DFT results

Compound	Space group	Theory	Result
PtSnS	P2₁3	HSE06 with spin-orbit coupling where it matters, averaged at 300 K, over all directions	mean hole mass in HSE06 0.358 mₑ
BiIn₂Te₃	P3̄m1	r2SCAN+rVV10	volume 31.7 Å³ per atom
Ag₂CdSiTeSe₃	Cm	r2SCAN+rVV10	density 5.64 g/cm³; energy above competing phases 62 meV/atom; cohesive energy 3.23 eV/atom
Hf6Sn2O	P4/mnc	DFT-r2SCAN	width of the hyperbolic range of photon energy 0.00 eV; chroma C* 7; lightness L* 77.4; redness a* 5; yellowness b* 5; least plasma energy over polarisations 2.36 eV